With r²SCANh, we obtain for CsHf6O2(CN2)3F15 (Cm) an electronic part of the relative permittivity (εel) of 2.67, a wavenumber of the lowest optical phonon at the Γ point of 25 1/cm and a maximum zone-center phonon frequency with LO-TO splitting of 2332 1/cm.

With r²SCAN+rVV10, we obtain for (NO)(BF₄) (No. 19) a shear modulus G of 8 GPa and a Young's modulus of 22 GPa.

With Boltzmann equation in r²SCAN+rVV10, we obtain for Mg3VS4 (R-3m) (remark: without scattering by spins) a κL anisotropy (max/min) at 300 K from the r²SCAN phonon BTE of 1.20, a smallest principal value of the lattice thermal conductivity tensor at 300 K from the Boltzmann transport equation with r²SCAN of 9.07 W/(m·K) and a direction-averaged lattice thermal conductivity κL at 300 K from dispersion-corrected r2SCAN of 10.3 W/(m·K).

With r2SCAN meta-GGA, we obtain for MgSi₂O₅ (No. 67) an E_f of -3.0 eV atom⁻¹.